DFT results

compound; symmetry; system; theory; result
LiCH3O3; No. 33; ε_biax = -1.5% in the (001) plane; PBE+D3(BJ); "energy difference ΔE with respect to the unstrained lattice 0.435 meV atom⁻¹; average in-plane stress (tensile positive) -0.488 GPa"
TiSiO4; No. 12; -1.5% uniaxial strain parallel to [010]; GGA-PBEsol; "energy difference ΔE with respect to the unstrained lattice 2.081 meV atom⁻¹; uniaxial tensile stress (negative in compression) -4.096 GPa"
SnPb2SeTe2; P-3m1; +2.4% uniaxial strain along [11-20]; r²SCAN; "energy difference ΔE with respect to the unstrained lattice 3.037 meV atom⁻¹; uniaxial tensile stress (negative in compression) 1.273 GPa"
Sr2ZrRuO6; No. 87; +1% uniaxial strain parallel to [001]; MACE-MPA-0 (machine-learned potential); "energy difference ΔE with respect to the unstrained lattice 0.939 meV atom⁻¹; uniaxial tensile stress (negative in compression) 2.218 GPa"
Cs2Ni3P2I2; No. 42; ε_biax = +0.5% in the (100) plane; GGA-PBEsol; "energy difference ΔE with respect to the unstrained lattice 0.075 meV atom⁻¹; average in-plane stress (tensile positive) 0.133 GPa"
GeSb2SeTe3; -; atomically thin sheet, +1% uniaxial strain along the shortest lattice vector; GGA-PBE; "energy difference ΔE with respect to the unstrained lattice 0.492 meV atom⁻¹; uniaxial stress (tension positive) 0.750 N/m"
BiSbTe2; No. 156; -1.2% uniaxial strain parallel to [1-100]; PBE+D3(BJ); "energy difference ΔE with respect to the unstrained lattice 0.642 meV atom⁻¹; uniaxial tensile stress (negative in compression) -0.511 GPa"
Fe5Co3Ni2; Cmmm; -1% biaxial strain in the (001) plane; SevenNet-l3i5 (machine-learned potential); "energy difference ΔE with respect to the unstrained lattice 1.547 meV atom⁻¹; average in-plane stress (tensile positive) -2.276 GPa"
O3-NaCoO2; -; +1.6% uniaxial strain parallel to [1-100]; vdW-DF2; "energy difference ΔE with respect to the unstrained lattice 2.056 meV atom⁻¹; uniaxial tensile stress (negative in compression) 4.006 GPa"
Zn2SeTe; No. 160; -2% uniaxial strain parallel to [0001]; Stillinger-Weber (force field); "energy difference ΔE with respect to the unstrained lattice 3.018 meV atom⁻¹; uniaxial tensile stress (negative in compression) -1.881 GPa"
α-LiH2N; No. 82; shear strain of +0.75% between the [001] and [110] directions; PET-OMAD-S (machine-learned potential); "energy difference ΔE with respect to the unstrained lattice 0.006 meV atom⁻¹; τ_shear 0.089 GPa"
TiAsCl; No. 156; ε_biax = -0.5% in the (0001) plane; PET-OMAD-S+D3(BJ) (machine-learned potential); "energy difference ΔE with respect to the unstrained lattice 0.108 meV atom⁻¹; average in-plane stress (tensile positive) -0.180 GPa"